Computed values

## Fe1 Rh1 Se2 (space group P-4m2, tetragonal), freestanding sheet, 3 layers
LDA results
average DOS within approximately ±0.2 eV of the Fermi level: 0.443 states/eV per atom

## N5 Nb3 Ti2 (001) (space group C2/m, monoclinic), 14.5 Å film
HSE06 results
average DOS within approximately ±0.2 eV of the Fermi level: 0.301 states/eV per atom

## Pt2 Si2 Zn1 (110) (space group C2/m, monoclinic), 16.5 Å film
LDA results
average DOS within approximately ±0.2 eV of the Fermi level: 0.275 states/eV per atom

## TiCoNiZn (space group I-4m2)
SCAN+rVV10 results
average DOS within approximately ±0.2 eV of the Fermi level: 0.425 states/eV per atom
average v_F: 4.185 10⁵ m/s

## Ag5 Pt1, (10-10)-oriented slab, about 13 Å thick ({11-20} on the underlying hexagonal axes), with Hg for the outermost Ag
PBEsol results
average DOS within approximately ±0.2 eV of the Fermi level: 0.297 states/eV per atom

## SrPdP (space group P213), (001) surface, 6.4 Å film
r²SCAN+SOC results
average DOS within approximately ±0.2 eV of the Fermi level: 0.433 states/eV per atom

## CaZn2AlSi, (100) film, about 12 Å thick ({100} on the underlying tetragonal axes), with Li for the outermost Ca
HSEsol+SOC results
average DOS within approximately ±0.2 eV of the Fermi level: 0.196 states/eV per atom

## Bi1 In4 (space group C2/m, monoclinic)
HSE12s results
average DOS within approximately ±0.2 eV of the Fermi level: 0.415 states/eV per atom

## Be2 Ru1 (10-10) (space group P6_3/mmc, hexagonal), 7.5 Å film
LDA results
average DOS within approximately ±0.2 eV of the Fermi level: 0.736 states/eV per atom

## Ga2 In1 Rh1 Sc4 (11-20) (space group R-3m, rhombohedral), 11.8 Å film
optPBE-vdW results
average DOS within approximately ±0.2 eV of the Fermi level: 0.667 states/eV per atom

## Pd6 Sc1 Sn2 (space group P-62m, hexagonal)
r²SCAN+SOC results
average DOS within approximately ±0.2 eV of the Fermi level: 0.273 states/eV per atom

## As1 Pd4 (space group P-42_1c, tetragonal)
HSEsol results
average DOS within approximately ±0.2 eV of the Fermi level: 0.437 states/eV per atom

## Sc4RhGa3, (110) film, about 9 Å thick
HSE12s results
average DOS within approximately ±0.2 eV of the Fermi level: 0.558 states/eV per atom

## LaZr2Sn (space group Cmcm), (001) surface, 8.8 Å film
LDA results
average DOS within approximately ±0.2 eV of the Fermi level: 1.405 states/eV per atom

## MnNiS4 (space group C2/m), sheet, 1 layer
PBEsol+SOC results
average DOS within approximately ±0.2 eV of the Fermi level: 0.316 states/eV per atom
largest local spin magnetic moment μ_spin: 2.749 Bohr magnetons
maximum magnitude of the site-projected orbital moment: 0.003 Bohr magnetons

## Ca1 Ru1 Sn1 (100) (space group P4/nmm, tetragonal), 9.0 Å film
r²SCAN+rVV10 results
average DOS within approximately ±0.2 eV of the Fermi level: 0.539 states/eV per atom

## Rh7 V3 (100) (space group C2/m, monoclinic), 13.3 Å film
r²SCAN+rVV10 results
average DOS within approximately ±0.2 eV of the Fermi level: 0.848 states/eV per atom

## Al2 Ru3 Ta1 (space group P4/mmm, tetragonal)
LDA results
average DOS within approximately ±0.2 eV of the Fermi level: 0.376 states/eV per atom

## Mo1 Ta3 W1 (010) (space group C2/m, monoclinic), 4.5 Å film
r2SCAN results
average DOS within approximately ±0.2 eV of the Fermi level: 1.169 states/eV per atom

## Co1 In2 (010) (space group Fddd, orthorhombic), 7.0 Å film
HSE06 results
average DOS within approximately ±0.2 eV of the Fermi level: 0.247 states/eV per atom
DOS spin polarization near E_F: 8.32 %
largest local spin magnetic moment μ_spin: 1.776 Bohr magnetons

## Cu1 Pt2 Si2 Sr1, (10-10)-oriented slab, about 11 Å thick (on the ordered crystal's own axes)
r2SCAN results
remark: doubtful
average DOS within approximately ±0.2 eV of the Fermi level: 0.349 states/eV per atom

## Mo4 V1 (space group C2/m, monoclinic)
LDA results
average DOS within approximately ±0.2 eV of the Fermi level: 0.551 states/eV per atom

## Mo1 Ni2 Si2 (100) (space group P4/mbm, tetragonal), 16.8 Å film
rVV10 results
average DOS within approximately ±0.2 eV of the Fermi level: 0.422 states/eV per atom

## Co1 Ga1 Ge1 Ru1 (110) (space group F-43m, cubic), 6.2 Å film
r²SCAN+rVV10 results
average DOS within approximately ±0.2 eV of the Fermi level: 0.661 states/eV per atom

## neptunium (Np) (space group P4/nmm, tetragonal), (100) surface, 9.1 Å film
PBEsol results
average DOS within approximately ±0.2 eV of the Fermi level: 2.834 states/eV per atom

## Sr5Mg (space group R32), (10-10) surface, 4.0 Å film
PBEsol results
average DOS within approximately ±0.2 eV of the Fermi level: 1.378 states/eV per atom

## Fe1 La1 Mn1 Si2 (100) (space group I-4m2, tetragonal), 4.0 Å film
PBEsol results
remark: doubtful
average DOS within approximately ±0.2 eV of the Fermi level: 1.070 states/eV per atom

## Mg1 Ru2 Sc3 (110) (space group P4/mmm, tetragonal), 9.1 Å film
HSE06 results
remark: doubtful
average DOS within approximately ±0.2 eV of the Fermi level: 0.586 states/eV per atom

## Heusler TiCo2Al (110) (space group Fm-3m, cubic), 6.1 Å film
r2SCAN results
average DOS within approximately ±0.2 eV of the Fermi level: 0.501 states/eV per atom
DOS spin polarization near E_F: -15.65 %
largest local spin magnetic moment μ_spin: 1.185 Bohr magnetons

## Al1 Cu1 Ni2 (110) (space group Pmmm, orthorhombic), 6.2 Å film
r2SCAN results
average DOS within approximately ±0.2 eV of the Fermi level: 0.389 states/eV per atom

## Y5CuIn4 (space group P4/mmm), (110) surface, 4.9 Å film
HSE06 results
average DOS within approximately ±0.2 eV of the Fermi level: 0.659 states/eV per atom

## Pd1 Ta2 (110) (space group Fmmm, orthorhombic), 13.8 Å film
HSE12 results
average DOS within approximately ±0.2 eV of the Fermi level: 0.531 states/eV per atom